formula & space group & case & functional & remark & result \\
\hline
antipolar orthorhombic Pbca HfO$_{2}$ & - & lattice-matched to the polar phase's (111) plane under 0% biaxial strain, in its own preferred orientation by energy & DFT-PBEsol & not checked against measurements & energy relative to the polar orthorhombic Pca2_1 film -16.1 meV per formula unit \\
the reaction Zn(C2H5)Cl* → Zn(C2H5)* + Cl* on Ni(111) & - & - & optB88-vdW//rev-vdW-DF2 & the same calculation in rev-vdW-DF2 missed its lab check; no saddle, as the path falls straight to the products; a reactant or product has no intact minimum & peak energy of the proposed reaction pathway with respect to the gaseous reactant -1.73 eV \\
4H-silicon carbide & P6$_{3}$mc & $\mathrm{Ir_{Si}}$, at the h site of Si, total magnetic moment 2 μ_B for q = -1 and 3 μ_B for q = -2 & DFT-r2SCAN & such values missed their lab check & emission FWHM at 0 K for hole capture in charge state -2 0.35 eV \\
the reaction N2H4* + F* → NH2NH* + HF* on Ir(111) & - & - & r²SCAN+rVV10//rev-vdW-DF2 & not checked against measurements & Δ$_{r}$E for separately adsorbed species -0.16 eV \\
clean platinum (111) surface & - & reaction Ru(tmm)(CO)3 → Ru(tmm)(CO)2* + CO* (Ru(tmm)(CO)3 = tricarbonyl(trimethylenemethane)ruthenium) at a full inhibitor layer of (dimethylamino)trimethylsilane (bound by SiMe3(NMe2) → SiC5H14N* + ½ H2; 1.8 per nm²), less one molecule per cell,, 1.67 nm² surface unit cell & optB88-vdW//r²SCAN+rVV10 & not checked against measurements & energy of the transition state with respect to the separated reactants -3.22 eV; reaction barrier from the adsorbed state 0.30 eV; transition-state destabilization by the inhibitor (positive if raised), inhibited minus uninhibited surface at their respective best sites -0.19 eV; reaction energy from the separated reactants to the adsorbed products -3.51 eV \\
an antiparallel bilayer of MoSe2 on WSe2 midway between AbA BaB and AbA CbC stacking & - & sites lettered from the bottom, anions in capitals, strained to a common lattice, doped by two symmetric gates, carriers at 300 K, atoms held fixed & DFT (LDA) & not checked against measurements & electronic free energy relative to AbA BaB stacking with 3×10¹³ electrons per cm² 33.45 meV per unit cell \\
rhombohedral indium gallium zinc oxide (ZnInGaO$_{4}$) & R3m & $\mathrm{Al_{Ga}}$, ordered model, charge q = 0, n$_{def}$ = 1×10²⁰ cm⁻³ & r²SCAN + T-matrix and Boltzmann transport & this method missed its lab check; the real, disordered material conducts heat much less well & mean defect-induced phonon scattering rate at 0.5 THz 0.0029 ns⁻¹; mean defect-induced phonon scattering rate at 1 THz 0.045 ns⁻¹; mean defect-induced phonon scattering rate at 1.5 THz 0.24 ns⁻¹; mean defect-induced phonon scattering rate at 2 THz 0.77 ns⁻¹; mean defect-induced phonon scattering rate at 3 THz 6.8 ns⁻¹; mean defect-induced phonon scattering rate at 4 THz 4.8 ns⁻¹ \\
α-beryllium oxide & - & $\mathrm{Cu_{Be}}$ & DFT-r2SCAN & this charge state isn't settled & net atomic charge of Cu from Bader analysis, defect charge state +2 1.42 e \\
alpha-quartz SiO2 & P3221 & C on O's site next to C on O's site, charge -1, spin 1/2, about C1 symmetry, nucleus: Si with 3 O at 1.62 to 1.64 Å and 1 C at 1.80 Å, 1.8 Å from the atom with the most spin & r²SCAN on HSE06 geometries & - & N↑ − N↓ in the atom's Voronoi cell 0.026 electrons \\
Mg at the coincidence-site-lattice interface Cu(111)/bcc Ta(110) & - & area per solute 0.78 nm², surface cell ratio 14:10, relative rotation 10.2°, residual Ta strain 3.1% / -2.7% & DFT-PBEsol & the same calculation in r2SCAN missed its lab check; an idealized interface, with no sites tried inside the Ta; the conductor would break within itself first & change in Griffith work of interfacial separation per solute atom (Rice-Wang, negative if embrittling), solute on the tantalum fracture surface -0.15 eV \\
reaction Rh(EtCp)(chd)(g) → Rh(s) + chd(g) + 7/6 C6H6(g) + H2(g) & - & chd: 1,3-cyclohexadiene & ωB97M(2) with measured sublimation enthalpies & the same calculation in ωB97M-V missed its lab check & ΔH_298K for the reaction 0.58 eV \\
w-Ga$_{0.75}$Sc$_{0.25}$N:In with In at 16.7% of cation sites & - & stress-free, Ga$_{28}$Sc$_{12}$In$_{8}$N$_{48}$ SQS supercell, one configuration, monodomain & DFT-r2SCAN & not checked against measurements & elastic constant C$_{11}$ 276 GPa; elastic constant C$_{12}$ 131 GPa; elastic constant C$_{13}$ 114 GPa; elastic constant C$_{33}$ 249 GPa; elastic constant C$_{44}$ 73 GPa \\